crystal & space group & system & theory & remark & result \\
\hline
NbNa3Se4 & #217 & neutral V_Se defect, 32 atoms/cell & r²SCAN & - & maximum host-atom displacement 0.202 Å \\
Al6MnSi2 & #189 & (10-10) surface, film thickness 17.7 Å & HSE & doubtful: it includes the strain energy of another functional's geometry & γ_surf 0.97 J/m2 \\
BiSbSe3 & - & 2D form & PBEsol+D3 & - & ionisation energy 5.51 eV \\
Ni2CoWSi5 & #156 & - & MACE-MPA-0 (machine-learned potential) & - & E_form -0.26 eV per atom \\
Rh4MgSr & #216 & - & OFR2 & - & E_form -0.16 eV per atom \\
Ga2AsSb & I-42d & Ge substituting for As, 1 in 8 & r²SCAN & - & a-axis length 5.893 Å; unit cell dimension c 11.83 Å; ⟨dNN⟩ (dopant site, 4-fold coordination) 2.444 Å; ΔV/V (per-atom volumes) 0.019 % \\
CsRbSb2S4 & C2 & - & r²SCAN & - & reciprocal of the direction-averaged inverse hole effective mass 1.864 mₑ \\
Cu7Ni3 & #12 & (010) surface, film thickness 7.1 Å & HSE & - & computed E_gap 0.00 eV \\
Co2NiCuAl4 & Pmm2 & Mn substituting for Co (site 2 of 2), 1 in 8 & optB88-vdW & - & DOS within ~0.4 eV of EF 0.467 states/eV per atom \\
Ni12CoRh3 & #123 & - & PET-OMat-S (machine-learned potential) & - & c44 130.1 GPa; Poisson's ratio (Voigt–Reuss–Hill average) 0.300 \\
Nb5Se4 & #87 & - & PET-OMat-S (machine-learned potential) & - & E_form -0.66 eV per atom \\
ordered Mg0.4Zn0.6S0.6Te0.4 & #160 & neutral Zn_Te defect (next to 4 Zn), 30 atoms/cell & HSE & - & mean outward relaxation of the nearest neighbours around the defect 0.016 Å; maximum host-atom displacement 0.470 Å \\
Mn2SSe2 & #166 & 2D form, number of layers: 1 & LDA & - & magnetic moment per atom 1.27 Bohr magnetons per atom \\
ordered In0.375Ga0.25Al0.375P & #6 & - & GFN1-xTB (tight binding) & - & arithmetic mean of the Voigt and Reuss shear moduli 31.40 GPa; E_Hill 82.10 GPa; Poisson's ratio (Voigt–Reuss–Hill average) 0.307; HV (empirical estimate) 4.742 GPa \\
InAu8 & #12 & - & LDA & - & computed E_gap 0.00 eV \\
RuW2Ta3 & #123 & (101) surface, film thickness 12.1 Å & GGA-PBEsol & - & WF 3.90 eV \\
Ag2MgGeSe4 & #82 & (100) surface, film thickness 8.9 Å & HSE & doubtful: it includes the strain energy of another functional's geometry & γ_surf 0.51 J/m2 \\
Sc6As2S & #12 & (110) surface, film thickness 14.1 Å & r²SCAN & - & γ_surf 1.49 J/m2 \\
HfAg2Cl6 & - & 2D form & GGA-PBEsol & - & E_vac − E_CBM 4.25 eV \\
HfTeHI & R3m & sheet, 2 layers & rVV10 & - & reciprocal of the direction-averaged inverse hole effective mass 0.809 mₑ \\
MnCo & #221 & - & LDA & - & DOS within ~0.4 eV of EF 1.031 states/eV per atom; DOS spin polarization near EF 63.54 %; maximum site-projected spin moment 2.625 μB \\
Zn5CdS2Se4 & #1 & As_Se defect (site 2 of 4), 1 out of 8 & LDA & - & computed max. energy gap near EF 1.104 eV; computed energy separation between the highest filled and lowest empty states 0.000 eV \\
WSi2C3 & #44 & (010) surface, film thickness 4.8 Å & HISS & doubtful: it includes the strain energy of another functional's geometry & γ_surf 1.54 J/m2 \\
Tl2PtCl6 & Fm-3m & (111) surface, 11.2 Å film & HSE12s & - & E_vac − E_CBM 4.53 eV \\